Simulation summary

MnRhPt₁₄ (Amm2, orthorhombic) by r2SCAN meta-GGA → N(E_F) with SOC 1.42 per eV per atom, cohesive energy with SOC 5.13 eV/atom
Sr₂Ir₃AuGa₄ (P4̄m2, tetragonal) by r2SCAN meta-GGA → N(E_F) with SOC 0.45 per eV per atom